Calculated properties

hafnium orthosilicate in I4_1/amd, As interstitial
functional: DD-RSH-CAM
remark: a lower state may be missing; an unsure finite-size correction; this method missed its lab check
trap level Et − Ev (5+/3+): 3.25 eV
trap depth Ec − Et (5+/3+): 5.64 eV

zinc blende aluminum arsenide, As vacancy, total magnetic moment 1 μB for q = +2 and 0 μB for q = +1
functional: r2SCAN
remark: one charge is never the lowest (negative U); this method missed its lab check
trap level Et − Ev (2+/+): 0.00 eV
trap depth Ec − Et (2+/+): 1.80 eV

zinc diffusing through bulk iridium
functional: PBEsol
remark: the same calculation in r2SCAN missed its lab check
Ea (diffusion, incl. any defect formation): 4.43 eV

InAlP2 in P-4m2, Nb on In's site
functional: HSE06
minimum Nb–P interatomic distance in charge state +2: 2.40 angstrom
off-centre displacement of the Nb atom at charge +2: 0.02 angstrom
minimum Nb–P interatomic distance in charge state +1: 2.43 angstrom
off-centre displacement of the Nb atom at charge +1: 0.02 angstrom
minimum Nb–P interatomic distance in charge state 0: 2.46 angstrom
off-centre displacement of the Nb atom at charge 0: 0.01 angstrom

a 6-atom Ni cluster on α-cristobalite SiO2(101) with 2.4 OSiMe3 and 2.4 OH per nm², lowest form found, unreacted with the surface
functional: rev-vdW-DF2
remark: the same calculation in r2SCAN+rVV10 missed its lab check; may include a change of the surface itself; an atom lies within the surface; rests on an intact structure that is metastable against reacting with the surface; the program warned about an electronic state
energy released per atom on forming the adsorbed cluster from free gas-phase atoms (positive if exothermic): 2.83 eV

ZrN in Fm-3m, in shear on (110) along [001], other stresses relaxed
functional: r2SCAN
normal strain εn across the shear plane at γ = 1.4%: 0.0 %
normal strain εn across the shear plane at γ = 3.5%: 0.0 %
normal strain εn across the shear plane at γ = 7%: -0.1 %
normal strain εn across the shear plane at γ = 10.5%: -0.1 %
normal strain εn across the shear plane at γ = 14%: -0.1 %
normal strain εn across the shear plane at γ = 17.5%: -0.3 %

pre-reaction complex of the gas-phase ligand exchange Ti(CH3)Cl3 + AlH(CH3)2 → TiHCl3 + Al(CH3)3, multiplicity: singlet
functional: ωB97X-D3(BJ)
r(Ti–C) of the scissile bond: 2.05 angstrom
titanium-carbon bond order from Mayer analysis for the bond that the reaction breaks: 1.18
r(Al–H) of the scissile bond: 1.72 angstrom
aluminum-hydrogen bond order from Mayer analysis for the bond that the reaction breaks: 0.38
separation of the titanium and hydrogen atoms between which the reaction forms a bond: 1.77 angstrom
Mayer bond order (MBO) of the Ti–H bond created during the reaction: 0.56

CH3CO adsorbate on the Al/Ru-terminated RuAl(110) facet
functional: rev-vdW-DF2
nearest surface Ru distance from adsorbate C: 2.02 angstrom
nearest surface Al distance from adsorbate O: 1.88 angstrom
nearest surface Ru distance from adsorbate O: 2.25 angstrom
length of the C–H bond in the adsorbed state: 1.10 angstrom
C-C bond length of the adsorbed species: 1.51 angstrom
length of the C–O bond in the adsorbed state: 1.38 angstrom

solid Al2(C11H23NO3)2(Me)2 (C11H23NO3 has SMILES COCCN(CC(C)(C)[O-])CC(C)(C)[O-]), molecular solid, P-1, 1 f.u. per primitive cell
functional: rev-vdW-DF2
remark: this method missed its lab check on differences between like compounds; melting and decomposition are ignored; this method overstates metal-organics' vapor pressures, on average over tenfold; this functional's sublimation energies depend on the pseudopotentials
log₁₀[p_vap(25 °C)/Pa]: -11.9
log₁₀[p_vap(200 °C)/Pa]: 0.1
log₁₀[p_vap(250 °C)/Pa]: 2.0
log₁₀[p_vap(300 °C)/Pa]: 3.6
subl. temp. (VP = 1 mmHg): 526 K

Mo3Al in Pm-3n, He trapped at a vacancy of Mo, He next to 10 Mo and 4 Al
functional: r2SCAN
remark: rough, from a coarse k-mesh
relaxation volume ΔV_rel: -1.5 Å3

SiH3SiH2 on NiSi(111) with mixed Ni/Si termination and an iPr-amd precoverage of 1.3 per nm², 1.54 nm² cell, iPr-amd: N,N'-diisopropylacetamidinate
functional: rev-vdW-DF2
total net Bader charge summed over the adsorbate atoms: -0.12 e
work function shift upon adsorption: 0.24 eV
top harmonic vibrational frequency of the adsorbed species: 2144 cm⁻¹

surface reaction CH3OH_ads → CH3_ads + OH_ads on NiAl(100), Al termination
functional: optB88-vdW//rev-vdW-DF2
remark: not checked against measurements
reaction energy for separately adsorbed reactants and products: -2.39 eV